formula	system	functional	remark	binding energy Eb of the ruthenium 3d5/2 level with respect to the Fermi energy after calibration to one experimental line [eV]	Ru 3d5/2 chemical shift referenced to the substrate's own Ru 3d5/2 line [eV]
Ru(0001) with a quarter monolayer of atomic oxygen adsorbed at hcp hollows in a (2×2) arrangement	surface Ru atom (bonded to 9 Ru, and to N of the adsorbate; 1.1 Å below the adsorbate-free surface's top heavy atom; one of 2 alike) beside intact adsorbed Mo(NMe2)4, θ = 0.99 nm⁻²	PBEsol ΔSCF on r2SCAN+rVV10 geometries	its lab check passed, but had no case like this; partly dissociated, with a bond stretched by over 18%	279.73	-0.27